{"formula": "defect chalcopyrite ZnGa2S4", "xc": "HSE06", "calculated electronic band gap [eV]": 3.60}
{"formula": "Cs2PbHgCl6", "sg": "#11", "xc": "r2SCAN+rVV10", "cell volume per atom [Å³/atom]": 31.4}
{"formula": "Na5AuSb2", "sg": "#166", "xc": "HSE06", "calculated electronic band gap [eV]": 0.71}
{"formula": "NaTbS2", "sg": "#166", "case": "gap: HSE06, wavelength: 589, thickness: 500", "xc": "PBE with independent particles and HSE06's gap", "ion-clamped dielectric constant within the independent-particle approximation (IPA)": 5.30}
{"formula": "LiCo2O4", "sg": "#10", "xc": "r2SCAN+U", "ΔEf [eV atom⁻¹]": -1.36}
{"formula": "NiMnTcO4", "sg": "#74", "xc": "r2SCAN+U", "largest local moment [Bohr magnetons]": 3.95, "net magnetization [T]": 0.00, "FM stabilisation energy against the most favourable competing order [meV per magnetic atom]": -100}
{"formula": "Lu3NiO6", "sg": "#36", "xc": "r2SCAN+U", "calculated smallest valence-to-conduction band separation at the same k-point [eV]": 1.47}
{"formula": "LaAuZn", "sg": "#62", "xc": "r2SCAN", "ΔEf [eV atom⁻¹]": -0.72}
{"formula": "NiAg7OF", "sg": "P-3m1", "xc": "r2SCAN", "ΔEf [eV atom⁻¹]": -0.45}
{"formula": "HgIBr", "sg": "#11", "xc": "r2SCAN+D4", "D_calc [g/cc]": 6.08}
{"formula": "NaLiO", "sg": "#215", "xc": "r2SCAN", "cell volume per atom [Å³/atom]": 10.9}
{"formula": "2H-LiNbSe2", "sg": "#194", "xc": "r2SCAN", "ΔEf [eV atom⁻¹]": -1.24}
{"formula": "KOsI6", "sg": "R-3", "xc": "r2SCAN+rVV10", "D_calc [g/cc]": 5.61, "energy above the lowest-energy combination of other phases [meV/atom]": 105, "cohesive energy (E_coh) [eV atom⁻¹]": 2.61}
{"formula": "NaCuMn3Se4", "sg": "Pmn21", "xc": "r2SCAN", "net magnetization [μB/atom]": 0.00}
{"formula": "RbCuF4", "sg": "#127", "xc": "r2SCAN", "valence-band-edge weight projected onto fluorine p orbitals [%]": 68}
{"formula": "Rb4BeP2", "sg": "#166", "xc": "r2SCAN+rVV10", "net magnetization [μB/atom]": 0.00}
{"formula": "Mn3SiC", "sg": "R-3m", "xc": "r2SCAN", "D_calc [g/cc]": 5.63, "energy above the lowest-energy combination of other phases [meV/atom]": 147, "cohesive energy (E_coh) [eV atom⁻¹]": 4.48, "density of states at the Fermi energy [per eV per atom]": 0.74}
{"formula": "EuAu2Al2", "sg": "#129", "xc": "r2SCAN", "shear modulus [GPa]": 31, "elastic modulus [GPa]": 84}
{"formula": "Bi2FeTe4", "sg": "#166", "xc": "r2SCAN+rVV10", "D_calc [g/cc]": 7.47, "energy above the lowest-energy combination of other phases [meV/atom]": 80, "cohesive energy (E_coh) [eV atom⁻¹]": 3.00}
{"formula": "UO3", "sg": "#10", "measured": "UO3 (phase not stated): formation enthalpy -1230.7 kJ/mol (298 K)", "xc": "r2SCAN+rVV10", "ΔEf [eV atom⁻¹]": -3.16}
{"formula": "K2Mg2(CO3)3", "sg": "R32", "xc": "r2SCAN+rVV10", "B0 [GPa]": 81}
{"formula": "Na2Mn(SO4)F2", "sg": "#2", "xc": "r2SCAN", "FM stabilisation energy against the most favourable competing order [meV per magnetic atom]": -10}
{"formula": "KVWCl6", "sg": "#143", "xc": "r2SCAN+U", "D_calc [g/cc]": 3.05, "energy above the lowest-energy combination of other phases [meV/atom]": 18}
{"formula": "W2Co21B6", "sg": "#225", "xc": "r2SCAN", "calculated electronic band gap [eV]": 0.00}